Simulation summary

- O/Ta(110) after exposure to 300 L of O2 at 600 K: BEEF-vdW (VASP) adsorption energy E_ads of the final O adatoms -3.61 eV, mean Ead of atomic oxygen -4.32 eV
- a Σ13(134) grain boundary in Rh with S in hole 3: r²SCAN (our DFT code, on a learned potential's structure, grain ang: 18, mesh ang: 44, relaxed ang: 12) ΔE_seg per defect -2.67 eV
- sample 3 of the contact of amorphous Ti0.33Si0.67 on silicon with Si replaced by As at plane 4, site 1 (4 Si neighbours): r²SCAN (VASP, unrelaxed) E_seg (bulk → site) -0.26 eV, electron Schottky barrier shift ΔφBn -0.905 eV
- elementary silicon diffusion step along the O–Si⁴⁺–O linkage in model A of the Si(001)–SiO2 boundary (around site 1, Si–O–Si = 118° and 132°): r²SCAN (VASP, relaxed, arrangements: 2, force limit: 0.01) E_form vs. the atom in crystalline Si 4.77 eV
- oxygen on a monolayer of Rh on Os on Pt(111) at +2% strain: the mean of r²SCAN and BEEF-vdW E_ads(O) at 1/4 ML -1.95 eV, differential Ead of O (θ from 1/4 to 1/2 ML) -1.53 eV, energy of adsorption of additional oxygen from 1/2 up to 1 monolayer coverage -0.87 eV, work-function change Δφ at 1/4 monolayer 0.71 eV, frequency of the oxygen vibration normal to the surface at 1/4 ML coverage 419 cm^-1, E(swapped) − E(unswapped) for the top two layers under oxygen -0.091 eV per atom
- oxygen on a monolayer of Co on Co on Cu(111): BEEF-vdW (VASP, free layers: 2, k points: 12, layers: 4) E_ads(O) at 1/4 ML -2.51 eV
- oxygen on a monolayer of Rh on Ir(111), after 300 L of O2 at 210 K: r²SCAN (VASP) adsorption energy E_ads of the final O adatoms -1.69 eV, mean Ead of atomic oxygen -1.88 eV
- oxygen on a monolayer of Re on Pd(111) at +4% strain: BEEF-vdW (Quantum ESPRESSO, free layers: 2, k points: 12, layers: 4) E_ads(O) at 1/4 ML -4.01 eV, differential Ead of O (θ from 1/4 to 1/2 ML) -3.68 eV